Computed values

## rhombohedral ordered Mg1.5Zn0.5SiO4 [R-3m, no. 166], ε_biax = +0.8% in the (0001) plane
SevenNet-0 (machine-learned potential) results
E_strained − E_unstrained: 1.395 meV/atom
avg. in-plane stress (+ = tension): 2.824 GPa

## monoclinic K2SnCl6
GGA-PBE results
remark: doubtful: it includes the strain energy of another functional's geometry
formation energy: -1.50 eV atom⁻¹
expt.: K2SnCl6 (Fm-3m): formation enthalpy -1518 kJ/mol (single crystal, 298 K)

## monoclinic ordered Ta0.5Nb0.5Re [P2/m, no. 10]
GGA-PBE results
near-Fermi-level density of states (DOS, window half-width ≈ 0.2 eV): 0.555 states/eV per atom
Fermi-surface average of v_F: 6.249 10⁵ m/s

## orthorhombic RuCo2Ni [Pmm2, no. 25]
revPBE results
remark: doubtful: it includes the strain energy of another functional's geometry
formation energy: 0.11 eV atom⁻¹

## rhombohedral K4InTaCl12 [R-3m, no. 166]
PW91 results
remark: doubtful: it includes the strain energy of another functional's geometry
formation energy: -1.65 eV atom⁻¹

## trigonal Ga2NP [P-3m1, no. 164], lattice fixed to that of Al2NP
r2SCAN+rVV10 results
near-Fermi-level density of states (DOS, window half-width ≈ 0.2 eV): 0.278 states/eV per atom
Fermi-surface average of v_F: 10.68 10⁵ m/s

## orthorhombic ordered Mg0.75Zn0.25O [Cmmm, no. 65]
GGA-PBEsol results
unit-cell edge length a: 5.971 angstrom
b-axis length: 8.452 angstrom
unit-cell parameter c: 2.992 angstrom
density: 4.448 g/cm3
average nearest-neighbor distance: 2.102 angstrom

## orthorhombic Si2GeO6 [C222, no. 21], ε_biax = -2% in the (010) plane
HSE06@PBE results
computed band gap: 6.69 eV